Computed values

At the DFT-PBEsol level, the band of the N-C stretch of CH2 bonded to C and N (mixed with the N-C stretch of CH3 bonded to N; the higher in wavenumber of 2 such; one mode per cell) at the reacting site before the step (O)2Hf(NEtMe)2* + H2O → (O)2Hf(NEtMe)(OH)* + HNEtMe (earlier: Hf(NEtMe)4 binds at O-H and loses NEtMe as HNEtMe, then the grafted group loses NEtMe as HNEtMe to another O-H) on a-SiO₂ (4.1 OH/nm²) (slab model with a cell area of 1.5 nm²) (remark: one small patch, and a learned potential made the glass) shows a mean bond distance of the stretching bonds of 1.460 Å.